DFT results

crystal	space group	case	method	remark	result
4Hb-tantalum disulphide	-	Au-for-Ta substitution (AuTa) (site 1 of 2), 1 in 12	r2SCAN+D3(BJ)	-	substitution energy E_sub 4.9 eV
orthorhombic Sn2InSbTe5	Cmc21	-	r2SCAN+rVV10	doubtful: it includes the strain energy of another functional's geometry	formation enthalpy -0.2 eV per atom
tetragonal Sr2Pt3Ga4Sn	P-4m2	neutral missing Pt atom (VPt) (5-fold site), 30-atom cell, from the pure elements	GGA-PBEsol	-	ΔE_f 2.2 eV
ScPtGaAl	Cmc21	(110) surface, 11.5 Å film	r2SCAN+SOC	-	vacuum work function 3.4 eV
tetragonal La2Ir4GaAs3	P-4m2	-	r2SCAN+SOC	-	D(E) averaged from about 0.4 eV below to about 0.4 eV above E_F 0.527 states/eV per atom
tetragonal ordered Hf0.5Ti2.5NbN4	I4/mmm	-	GGA-PBEsol	-	formation enthalpy -1.7 eV per atom
tetragonal IrRh3	I4/mmm	(100)-oriented surface, 3.8 Å film	MS-B86bl	-	vacuum work function 5.0 eV
monoclinic rubidium trichlorostannate (RbSnCl3)	P21/m	(100)-oriented surface, 10.9 Å film	HSE06 hybrid DFT	-	E_vac − E_VBM 6.5 eV
monoclinic In3Ti2SnO6	C2/m	-	MACE-MPA-0 (machine-learned potential)	-	formation enthalpy -1.5 eV per atom
trigonal Hf3S4Se2	P31m	atomically thin sheet, 1 layer	rVV10	-	calculated band-gap energy 1.0 eV
tetragonal Ti4CoGe3	I4/mcm	(101)-oriented surface, 8.8 Å film	GGA-PBEsol	-	surface energy γ 2.0 J/m^2
trigonal Cr4VTe8	P-3m1	Cd-for-Cr substitution (Cd(Cr)) (8-fold site), 1 in 8	HSE06 hybrid DFT	-	substitution energy E_sub 0.7 eV
PtAu3	-	(11-20) slab, about 7 Å thick ({110} on the underlying cubic axes)	HSE06 hybrid DFT	-	calculated band-gap energy 0.0 eV
monoclinic AgInZrTe3	P21/m	-	r2SCAN meta-GGA	without LO-TO splitting	ω_max(Γ) 198 cm-1
SnGeO2	P4/nmm	neutral Ge interstitial, 32-atom cell, from the pure elements	optB88-vdW	doubtful: it includes the strain energy of another functional's geometry	ΔE_f 4.3 eV
Nb2MoSe6	C2/m	sheet, 1 layer	r2SCAN meta-GGA	doubtful: it includes the strain energy of another functional's geometry	formation enthalpy -0.8 eV per atom
α-germanium(II) selenide	-	Nb-for-Ge substitution (NbGe), 12.5% Nb	r2SCAN+rVV10	-	lattice constant a 10.45 Å; unit-cell parameter b 3.780 Å; unit-cell parameter c 4.627 Å; mean dopant–neighbour distance over the 3 closest atoms 2.578 Å; lattice volume change on a per-atom basis -3.454 %
monoclinic InGaBP3	Cm	-	GGA-PBEsol	-	compression modulus 94 GPa
orthorhombic Sc4InAlN6	Pmm2	Pb-for-In substitution (PbIn), 1 in 4	HSE06 hybrid DFT	-	calculated maximum gap around the Fermi energy 1.617 eV; calculated occupied-unoccupied gap 0.000 eV
orthorhombic ordered InP0.5As0.5	Pmn21	Zn-for-In substitution (ZnIn) (next to 4 As), 1 in 16	SG4	doubtful	substitution energy E_sub 0.5 eV
monoclinic Sc2MnFeCGe2	Cm	(010)-oriented surface, 3.7 Å film	PBEsol+DMFT	-	largest long-lived d-shell local moment in the paramagnetic state 1.878 Bohr magnetons; largest instantaneous d-shell magnetic moment 2.574 Bohr magnetons
rhombohedral CdAlBiTe	R3m	-	r2SCAN meta-GGA	-	lattice constant a 4.544 Å; unit-cell parameter c 22.50 Å; theoretical density 5.891 g/cm^3; average nearest-neighbor distance ⟨d_NN⟩ 2.734 Å; mean interatomic distance between aluminum and its 4 nearest neighbouring atoms 2.737 Å
Zr3Ge2	P4/mbm	-	r2SCAN meta-GGA	-	D(E) averaged from about 0.4 eV below to about 0.4 eV above E_F 0.687 states/eV per atom
hexagonal SrAgSi	P63/mmc	K-for-Sr substitution (KSr), 1 in 8	r2SCAN meta-GGA	-	D(E) averaged from about 0.4 eV below to about 0.4 eV above E_F 0.697 states/eV per atom
1T-niobium(IV) sulfide	-	Zn-for-Nb substitution (ZnNb), 11.1% Zn	DFT-LDA	-	D(E) averaged from about 0.4 eV below to about 0.4 eV above E_F 0.448 states/eV per atom
AgBSe2	-	(110) slab, about 8 Å thick (on the ordered crystal's own axes), with S for the outermost Se	HSE06 hybrid DFT	-	CBM depth below vacuum 3.4 eV
inverse Heusler Fe2CoGe	-	Cu-for-Co substitution (CuCo), 25% Cu	GGA-PBEsol	-	D(E) averaged from about 0.4 eV below to about 0.4 eV above E_F 0.649 states/eV per atom; spin polarisation in the vicinity of the Fermi level -16.17 %; net spin magnetization integrated over the cell 19.91 Bohr magnetons; maximum site-projected spin moment 2.584 Bohr magnetons
Ti2NbAl5	I4/mmm	(100) surface, 9.8 Å film	HISS	-	D(E) averaged from about 0.2 eV below to about 0.2 eV above E_F 0.371 states/eV per atom
tetragonal BaAu2GaAl	P4/nmm	(100)-oriented surface, 4.6 Å film	r2SCAN+SOC	-	D(E) averaged from about 0.2 eV below to about 0.2 eV above E_F 0.583 states/eV per atom
Ti13Si3	Pmm2	-	r2SCAN+SOC	-	D(E) averaged from about 0.4 eV below to about 0.4 eV above E_F 0.961 states/eV per atom
trigonal CsFeGaF6	P312	(11-20)-oriented surface, 5.4 Å film	HISS	-	CBM depth below vacuum 1.4 eV
monoclinic UI2O8	P21/c	Cl-for-O substitution (ClO) (site 2 of 4), 1 in 32	GGA-PBEsol	-	substitution energy E_sub 2.2 eV